Computed values

- SiC3 in Fmm2, #42: GFN1-xTB (tight binding) (remark: doubtful) average electron effective mass 0.78 mₑ
- In5GaSe6 in Cm, #8: PBE+D3(BJ) average electron effective mass 0.07 mₑ
- LiCaH3 in Pm-3m, #221: LDA average electron effective mass 0.45 mₑ
- CaSO3 in Pnma: PBE average electron effective mass 1.35 mₑ
- YInSSe2 in R3m, sheet, 1 layer: PBE+D3(BJ) average electron effective mass 0.46 mₑ
- BN in P-6m2: r2SCAN+rVV10 average electron effective mass 0.79 mₑ
- Bi2Te2S in R3m, #160, free-standing 2D crystal, 2-layer: PBEsol average electron effective mass 0.11 mₑ
- Sr4HfTiZr2O12 in P4/m, #83: r2SCAN average electron effective mass 0.81 mₑ
- In4GaAlAs2P4 in Cm, #8: PBE average electron effective mass 0.04 mₑ
- In2TeSe in R3m, sheet, 2 layers: PBE+D3(BJ) average electron effective mass 0.14 mₑ
- Sn3PtSe7S in Cm, #8: WC (remark: doubtful: the gap is so narrow that the bands may be inverted) average electron effective mass 0.45 mₑ
- Sb6Se2Te7 in C2/m, #12: r2SCAN+D3(BJ) average electron effective mass 0.13 mₑ
- SbI3Cl7F in P1, #1: LDA average electron effective mass 1.82 mₑ
- aluminum monoselenide in C2/m, #12, free-standing 2D crystal, 1L: PBEsol+D3(BJ) average electron effective mass 0.34 mₑ
- Mo2S3Te in Cm, #8, free-standing 2D crystal, 2-layer: LDA average electron effective mass 0.68 mₑ
- Be2BrCl3 in Cm: r2SCAN+D3(BJ) average electron effective mass 0.60 mₑ
- α-GaPO4 in P3121: LDA average electron effective mass 0.50 mₑ
- Ba2CaPbTi4O12 in I4mm: RPBE (remark: doubtful) average electron effective mass 0.67 mₑ
- Al2PAs in R3m, #160: LDA average electron effective mass 0.32 mₑ
- CaZnCd2O4 in P-42m, #111: r2SCAN average electron effective mass 0.25 mₑ
- alpha-GeSe in Pnma: rVV10 (remark: doubtful) average electron effective mass 0.26 mₑ
- Li3SbSe3 in R-3, #148: PBEsol average electron effective mass 0.55 mₑ
- W2Se3S in Cm, #8: LDA average electron effective mass 0.56 mₑ
- CdI2-type magnesium chloride, free-standing 2D crystal, 2-layer: LDA average electron effective mass 0.36 mₑ